Calculated properties

compound & space group & system & functional & remark & result \\
\hline
a-In-Ga-O (cation ratio In:Ga = 2:1) & - & H atom (of a hydroxyl; nearest O at 0.994 and 1.72 Å; its O has Ga at 1.87 Å (which has 5 O), In at 2.16 Å (6 O)) at interstitial H (charge -1; as a hydroxyl; nearest metals Ga at 2.4 Å, In at 2.6 Å, Ga at 2.8 Å, In at 3.0 Å and In at 3.1 Å) & LAK on r2SCAN geometries & such values missed their lab check, which had only other elements; a learned potential made the glass; metals trap two of the electrons, and in HSE06 such forms are almost never as stable as charge +1 & ²H quadrupole coupling C_Q (eQV_zz/h) 0.204 MHz; asymmetry parameter of the nuclear quadrupole interaction 0.07 \\
thermally activated atomic layer deposition of Ir on iridium (111) from (η⁵-C5H5)Ir(1,5-COD), O$_{3}$ and H$_{2}$ dosed in that order & - & doses: 10 Pa for 2 s then 100 Pa for 10 s then 100 Pa for 10 s, with 5 s purges, cod: 1,5-cyclooctadiene & a mean-field microkinetic model on rev-vdW-DF2 (worse than guessing on published processes) & this model missed its lab check; the model has no sink for the precursor's carbon, so any that stays limits growth; no sign that the precursor is stable; the precursor may go on decomposing, so the real window may end far lower; the film may be impure; near this end, etching may be this functional's error & upper temperature limit of the ALD window (scanned from 50 to 400 °C) 375 °C \\
amorphous In-Ga-Zn oxide (In:Ga:Zn = 1:2:1) & - & Zn atom (bonded to 3 O; to 4 O without the defect; 2.33 Å from the defect) at an O vacancy (charge +2; the missing O was bonded to 2 Ga and 1 Zn; nearest metals Ga at 1.9 Å, Zn at 2.3 Å, Ga at 2.6 Å, Zn at 3.2 Å and Zn at 3.2 Å) & LAK on r2SCAN geometries & such values missed their lab check; a learned potential made the glass & C_Q(⁶⁷Zn) 52.6 MHz \\
elementary step CH$_{3}$CH$_{2}$I* → CH$_{3}$CHI* + H* on CO-covered Rh(111) with 9.9 preadsorbed CO per nm² & - & 1.01 nm² surface supercell & r2SCAN+rVV10//rev-vdW-DF2 & the same calculation in rev-vdW-DF2 missed its lab check on clean surfaces' barriers; the layer rearranges into a higher form than its reference, and a lower one may exist; an adsorbed state may be short-lived; the slab's lower magnetic state isn't used & transition-state energy relative to the separately adsorbed products 0.55 eV \\
free-standing (100) film of 6 cation layers cut from body-centred tetragonal (P42/mnm) GaN & - & indexed using lattice parameters 5.5, 5.5 and 3.2 Å, 2×1 simulation cell, 4 H$_{2}$O per 35 Å² added to each of the two surfaces & LDA on r2SCAN+rVV10 geometries & the same calculation in r2SCAN+rVV10 missed its lab check & surface formation energy (mean of both faces, relative to the crystal and free H2O at 0 K) -1.80 J m⁻²; [E(slab + n H$_{2}$O) − E(bare slab) − n E(H$_{2}$O)]/n -1.702 eV \\
AbbA BccB → AbbA CaaC sliding of GaSe-type In$_{2}$SSe (Se-In-In-S from the bottom) on GaSe-type In$_{2}$SSe (S-In-In-Se from the bottom) & - & site order: bottom to top, uppercase = anion & DFT-LDA & not checked against measurements & lattice parameter fixed to that of the isolated monolayer 3.877 Å; change in electrostatic potential difference across the slab (vacuum above minus vacuum below) 43.1 mV; switchable 2D sheet polarization (half the size of the change in dipole per area normal to the plane) 0.191 pC/m; sliding energy barrier 18.55 meV per unit cell; energy barrier per unit area for interlayer sliding 1.425 meV Å⁻²; maximum interlayer shear stress 325 MPa \\
low-cristobalite SiO$_{2}$(101) carrying 4.9 single (Q³) SiOH groups per 100 Å² & - & reaction O-AlCl2* + N2H4 → O-AlCl(NHNH2)* + HCl (co-reactant's ligand exchange; following O-H* + AlCl3 → O-AlCl2* + HCl; the grafted Al is bonded to one O and one OH of the surface), 1.63 nm² surface cell & r2SCAN+rVV10 & - & energy of the slab's highest occupied state with respect to vacuum prior to reaction -8.35 eV; lowest unoccupied eigenvalue of the slab prior to the step (E$_{vac}$ = 0) -1.95 eV; vacuum-aligned highest occupied eigenvalue of the slab in the final state without any gas-phase product -5.57 eV; position of the reacted slab's lowest empty electronic state relative to E$_{vac}$ after release of any product gas -1.52 eV \\
V_N–H complex near the HfO$_{2}$/GaN(0001) interface & - & in the GaN, 1.5 Å away from interface 1 with HfO$_{2}$, gallium face (0001) & hybrid DFT (HSE06) & one site in one model; the passivant doesn't stay bonded at the defect; its depth differs with its charge & net spin magnetic moment in charge state +3 1 Bohr magnetons; minimum bond length at the H atom (H–O bond), charge state +3 1.000 Å; intrinsic atomic orbital charge, H atom, q = +3 0.38 e; highest Hirshfeld atomic spin density, on Ga, q = +3 0.38 Bohr magnetons \\
OH-terminated anatase TiO$_{2}$(001) (4.7 terminal OH nm⁻²) & - & surface Ti atom (bonded to 5 O, and to N of the adsorbate; 1.5 Å below the adsorbate-free surface's top heavy atom) beside intact adsorbed trimethyl(pyrrolidino)silane, at a coverage of 0.78/nm² & r2SCAN ΔSCF on r2SCAN+rVV10 geometries & its lab check passed, but had no case like this; the real surface's full reconstruction is left out; at best metastable, as a reacted form is lower; less sure for a transition metal in a compound & Ti 2p3/2 chemical shift referenced to the substrate's own Ti 2p3/2 line -0.19 eV; Ti 2p3/2 initial-state shift vs. the substrate line -0.19 eV; relaxation contribution to the Ti 2p3/2 chemical shift with respect to the substrate peak 0.00 eV \\
bare W(110) & - & F atom (bonded to H, and to W of the surface) of intact adsorbed HF, coverage 0.88 per nm² & PBEsol ΔSCF on r2SCAN+rVV10 geometries & its lab check passed, but had no case like this; at best metastable, as a reacted form is lower & E$_{B}$(F 1s) (E$_{F}$ = 0, calibrated to one experimental line) 686.18 eV \\
dissociative electron capture by gaseous TiF$_{4}$(OH$_{2}$) to form atomic fluorine and TiF$_{3}$(OH$_{2}$)⁻ (a loose cluster of fragments) & - & - & CCSD(T)//ωB97X-D3(BJ) & not checked against measurements; some of this molecule's thresholds have a large triples correction; a ground state's spin is unsure & thermodynamic energy threshold E$_{thr}$ at 0 K 4.91 eV \\
intermediate in the aqueous cleavage of the B-O bond of BF2-OSi(OH)3 (a cluster model of borosilicate glass) by F⁻ & - & 3 further explicit waters, etchant at 1 mol/L, associative path; at this point: adduct & B3LYP-D4/C-PCM & - & d(B–O) for the bond to the leaving group 1.439 Å \\
heavily Pb-doped In$_{2}$O$_{3}$ (Ia-3) with 3.12% substitution on the In sublattice (9.5×10²⁰ cm⁻³) & - & uncharged dopants in a regular array, each next to 6 oxygen atoms, r2SCAN lattice as before doping, point symmetry 2 at the dopant, SOC ignored & DFT (r2SCAN) & not checked against measurements; another form is close in energy, and other methods may prefer it; its carriers are neither clearly free nor bound & Pb share of the CB edge 9.7 %; CBM exchange splitting ΔE$_{ex}$ (minority − majority) 0.020 eV \\
ordered Hf$_{0.5}$Zr$_{0.5}$O$_{2}$ & Pc & defect pair of a scandium-for-hafnium substitution and a scandium-for-hafnium substitution, polar orthorhombic phase, Hf and Zr in alternate (001) planes, charge 0, atom: O with 1 O at 1.49 Å, 2 Sc at 2.19 to 2.26 Å and 1 Zr at 2.36 Å, 2.2 Å from the defect & r2SCAN ΔSCF & such values missed their lab check & ΔE$_{B}$(O 1s) relative to the same site in the perfect lattice 2.56 eV; ΔE$_{B}$(O 1s) relative to the perfect-crystal O site average 2.34 eV; initial-state O 1s binding-energy shift with respect to the corresponding site in the pristine crystal 2.52 eV; screening contribution to the O 1s binding-energy shift with respect to the corresponding site in the pristine crystal 0.04 eV \\
one Cd adatom on free-standing monolayer h-BN with a four-atom hole (one N and its three neighbours) whose 6 rim atoms are replaced by O & - & - & HSE06+rVV10 on r2SCAN+rVV10 geometries & not checked against measurements & E$_{b}$ for penetration through the sheet, from the landing site 1.83 eV \\
baddeleyite (ZrO$_{2}$) & - & defect pair of a carbon-for-oxygen substitution and a gallium-for-zirconium substitution, charge +1, on the O site with 3 Zr at 2.05 to 2.16 Å, atom: Ga with 1 C at 1.89 Å and 4 O at 1.93 to 2.04 Å, part of the defect & PBEsol ΔSCF on r2SCAN geometries & such values missed their lab check, which had only other elements & Ga 2p BE shift referenced to the gallium-on-zirconium defect with charge -1 -0.24 eV \\
ZrAl$_{3}$ & I4/mmm & unsupported 1.08-nm-thick nanosheet with (001) faces, made, D0₂₃, 7 atomic layers, symmetric Al termination, cleaved 2.14 Å above the next Al–Zr plane & PBEsol on rescaled r2SCAN geometries & - & Fermi-level DOS per atom 0.513 states/(eV atom) \\
gas-phase formation of Sn(CH$_{3}$)$_{2}$(NH$_{2}$)$_{2}$ and CH$_{4}$ from Sn(CH$_{3}$)$_{3}$(NH$_{2}$) and NH$_{3}$ by protonolysis & - & - & ωB97X-D3(BJ) & - & entropy of the singlet transition state relative to the separated reactants at 298 K and 1 bar -153.5 J/(mol K); ΔE$_{ZPE}$ (singlet TS minus separated reactants) -5.1 kJ/mol \\
acid hydrolysis of the Ge–O bond in GeF$_{3}$-OSiH$_{3}$ (a cluster model of SiGe oxide) with aqueous H$_{3}$O⁺ & - & 3 extra explicit H2O, [etchant] = 1 M, associative alternative to the lowest pathway found & ωB97M-V/C-PCM//B3LYP-D4 & this method missed its lab check; rough, as a constrained structure stands in for a saddle; the vibrations don't confirm a saddle & overall free-energy barrier ΔG‡ (25 °C, largest climb from the reactants or any earlier minimum) 61.8 kJ/mol \\
GaAs & - & defect pair of a silicon-for-arsenic substitution and a missing gallium atom, total magnetic moment 0 μB for q = 0 and 1 μB for q = -1 & DFT (r2SCAN) & it has rearranged away from the named sites; the same atoms are lower as another defect; one charge is never the lowest (negative U); from an extrapolated curve; such values missed their lab check & relaxation energy in charge state 0, from the equilibrium geometry of charge state -1 0.36 eV \\
intermediate of water-mediated Ge-Si bond cleavage in GeH$_{2}$(SiH$_{3}$)-SiH$_{3}$ (SiGe cluster model) in aqueous solution & - & 6 further explicit waters, in pure water, direct path with no adduct; at this point: with the bond broken and a new group on the center & B3LYP-D4/C-PCM & - & d(Ge–Si) for the bond to the leaving group 4.496 Å; interatomic distance between Ge and O in the new bond 1.840 Å; entering group–reaction centre–leaving group bond angle 39 ° \\
zinc blende AlN with Zn on 4.17% of the cation sites and Ge on 4.17% of the cation sites & - & stress-free, one quasi-random Al44Zn2Ge2N48 cell & DFT-LDA & not checked against measurements & total energy relative to the wurtzite structure 46.9 meV per formula unit \\
amorphous 5:1:3 indium-gallium-zinc oxide & - & In atom (neighbours O at 2.07, 2.09, 2.09, 2.16 and 2.24 Å; nearest metal Zn at 2.98 Å; 2.87 Å from the defect) at interstitial H (charge +1; as a hydroxyl; nearest metals Ga at 2.5 Å, In at 2.6 Å, In at 2.6 Å, In at 2.9 Å and In at 3.1 Å) & LAK ΔSCF on r2SCAN geometries & not checked against measurements; a learned potential made the glass; without the cell's charged background, about 0.2 eV higher per unit of positive charge & indium 3d core-level binding energy minus its mean value in the film without defects 0.19 eV \\
sublimation Li2(C11H26N3)2(s) → Li2(C11H26N3)2(g) (C11H26N3 has SMILES CN(C)CCN(C)CC[N-]C(C)(C)C) & - & disordered molecular crystal modeled as ordered, space group P21/c, 4 formula units in the primitive cell & PBE0-D4//rev-vdW-DF2 & the same calculation in rev-vdW-DF2 missed its lab check on differences between like compounds & static sublimation energy without vibrational contributions 107.2 kJ/mol; ΔH$_{sub}$(298 K) estimated as ΔE$_{static}$ − 2RT 102.2 kJ/mol; van der Waals (D4) contribution to the static-lattice sublimation energy 123.6 kJ/mol \\
clean Si-Co-Si trilayer-terminated CoSi$_{2}$(111) & - & O atom (in Cl2MoO; bonded to Mo, and to Si and Co of the surface) of reacted MoOCl4 (split into Cl2MoO (on Co and Si), Cl (on Si) and Cl (on Co and Si)), at a coverage of 0.91/nm² & PBEsol ΔSCF on r2SCAN+rVV10 geometries & not checked against measurements; other products may be lower & BE(O 1s) + Φ(adsorbate-free surface) − BE(O 1s, O bonded to Mo in MoOCl$_{4}$ gas) -3.16 eV \\
the reaction Al(CH3)3* → Al(CH3)2* + CH3* on Mo(110) precovered with 4.5 N(CH3)2 per nm² & - & 1.12 nm² cell & harmonic transition-state theory on rev-vdW-DF2 & this method missed its lab check on clean surfaces' barriers; the layer rearranges into a higher form than its reference, and a lower one may exist; the barrier may be far too high, as the top wasn't joined to the reactant; no saddle, as the path falls straight to the products; may be too fast, as any rise to the separated fragments isn't counted & log10 of the forward rate constant in s⁻¹ at 200 °C -3.7; log10 of the forward rate constant in s⁻¹ at 300 °C -1.6; log10 of the forward rate constant in s⁻¹ at 400 °C -0.1; log₁₀ of the reaction probability per gas-surface collision at 300 °C, without blocking by the layer -14.5 \\
unsupported ultrathin film of alpha-phase Al$_{2}$O$_{3}$ (corundum, R$\bar{3}$c) consisting of 7 cation layers parallel to (0001) & - & hkl for a, b, c = 4.8, 4.8, 13.0 Å, (2×2) lateral supercell, no adsorbates, 2 Ca_Al and 1 V_O in each 78 Å² surface cell, dopants in the first subsurface cation layer & r2SCAN on r2SCAN+rVV10 geometries & the same calculation in r2SCAN+rVV10 missed its lab check; includes a lasting rearrangement of the host with the dopants in the middle & Ca segregation energy relative to the film centre, negative when favourable -0.853 eV per Ca \\
Al,H-codoped polar orthorhombic ZrO$_{2}$ (Pca2₁) with Al on 3.12% of cation sites and H on 1.56% of anion sites & - & no applied stress, one SQS realization with cell contents Zr$_{31}$AlO$_{63}$H & DFT (PBEsol) & not checked against measurements & mean electronic dielectric constant 5.49 \\
amorphous HfO$_{2}$ with an areal OH density of 6.7 groups/nm² & - & reaction O-H* + O-HfCl3* → (O)2HfCl2* + HCl (later ligand exchange; following O-H* + HfCl4 → O-HfCl3* + HCl; the grafted Hf is bonded to one O and one OH of the surface), surface cell area 1.19 nm² & r2SCAN+rVV10 & not checked against measurements; one patch of a glass that a learned potential made & reaction energy including product desorption, at the best site found 0.97 eV \\
bixbyite Y$_{2}$O$_{3}$(111) with 3.1 O nm⁻² substituted by S, starting from the clean surface & - & reaction O(surface) + 1/2 S2(g) → S(surface) + 1/2 O2(g), surface unit cell of 1.94 nm² & rev-vdW-DF2//r2SCAN+rVV10 & not checked against measurements & cumulative average reaction energy up to this coverage, starting from zero 1.70 eV \\
W substituting for Al at the Σ9 (221)[1$\bar{1}$0] symmetric tilt grain boundary in CsCl-type NiAl & - & solute swapped for an Al atom 2.2 Å from the plane of the boundary, one per 0.74 nm² of boundary area & DFT (r2SCAN) & not checked against measurements & segregation energy E$_{seg}$ (zero: solute substituting in bulk NiAl, negative: bound) -0.78 eV \\
4H-SiC(0001), with one OH on each top Si atom & - & band of the Si-O stretch of OH bonded to Si (the lower in wavenumber of 2 such; 6 modes per cell) at the reacting site before the step O-H* + Hf(NMe2)4 → O-Hf(NMe2)3* + HNMe2, 1.0 nm² cell & r2SCAN+rVV10 & an idealized termination & avg. bond length (stretching bonds) 1.654 Å; bond-projected interatomic force constant in Cartesian coordinates 23.4 eV/Å² \\